First-principles data

At the HSE06 level, CaMg4La5 (space group P4/mmm, No. 123) shows an average DOS within approximately ±0.2 eV of the Fermi level of 0.869 states/eV per atom.
According to r2SCAN, C on the B site in Fe2Rh6B (space group Fm-3m, No. 225) (sublattice concentration 1/4) (remark: doubtful) has a total spin magnetic moment of the cell of 37.07 μ_B.
At the PBEsol level, Cs2KI3 (space group P-3m1, No. 164) shows a Debye temperature from elastic wave velocities of 102.5 K.
At the PBEsol level, the InGa2P2Sb (0 1 0) surface (space group Imm2, No. 44) (8.2-Å-thick slab) shows an EA of 4.15 eV.
According to LDA, a neutral Ca vacancy defect (site 2 of 2) in Ca3MgO4 (space group P4/mmm, No. 123) (32-atom supercell, elemental reference states) (remark: doubtful: it includes the strain energy of another functional's geometry) has a formation energy E_f of 9.84 eV.
At the PBEsol+DMFT level, Ti3Cr2N5 (space group Immm, No. 71) shows a largest paramagnetic-state d-shell local moment at long times of 2.138 μ_B and a largest instantaneous d-shell magnetic moment of 2.615 μ_B.
At the r2SCAN level, the Rh8Sn (1 0 0) surface (space group I4/mmm, No. 139) (8.1-Å-thick slab) shows an average DOS within approximately ±0.2 eV of the Fermi level of 1.660 states/eV per atom.
According to MACE-MPA-0 (machine-learned potential), ordered NbCoSi0.25Ge0.75 (space group P-43m, No. 215) has a transverse elastic wave velocity in the polycrystal of 3.259 km s⁻¹ and a Debye temperature from elastic wave velocities of 434.5 K.